Simulation summary

We ran r²SCAN on GdCoB2 (space group Pnma) and found that its bulk modulus K is 146 GPa.
When CsLiF2 (space group C2/c) is calculated with r²SCAN, the bulk modulus K is 32 GPa.